- SiH4 adspecies on the Si termination of TaSi2(10-12): optB88-vdW//rev-vdW-DF2 (remark: the same calculation in rev-vdW-DF2 missed its lab check on binding energies; some starts fell apart, so it may be short-lived) harmonic free energy of adsorption at 10 Pa (200 °C) 0.51 eV, harmonic free energy of adsorption at 10 Pa (300 °C) 0.76 eV, harmonic free energy of adsorption at 10 Pa (400 °C) 1.00 eV
- amorphous indium gallium zinc oxide with an atomic ratio of In:Ga:Zn = 1:4:1, Ga atom (neighbours O at 1.90, 1.94, 1.99 and 2.03 Å; nearest metal In at 3.03 Å; 1.85 Å from the defect) with the most spin in its sphere at an O vacancy (charge +1; the missing O was bonded to 2 Ga; nearest metals Ga at 1.9 Å, Ga at 2.4 Å, Zn at 2.7 Å, Ga at 2.9 Å and Zn at 3.0 Å): LAK on r²SCAN geometries (remark: not checked against measurements; a learned potential made the glass; the isotropic part lacks core polarization; this form is never the stable one in HSE06) isotropic ⁶⁹Ga hyperfine coupling 2524 MHz, principal ⁶⁹Ga hyperfine value (smallest in size) 2460 MHz, principal ⁶⁹Ga hyperfine value (middle in size) 2464 MHz, principal ⁶⁹Ga hyperfine value (largest in size) 2649 MHz